DFT results

| compound | space group | method | remark | result |
|---|---|---|---|---|
| Co2Ga2Ge | P-3m1 | DFT (PBEsol) | without LO-TO splitting | highest phonon wavenumber at q = 0 (without LO–TO splitting) 283 cm^-1 |
| FeIO6Rb | P312 | rMS-RPBEl | doubtful | reciprocal of the direction-averaged inverse hole effective mass 3.438 m_0 |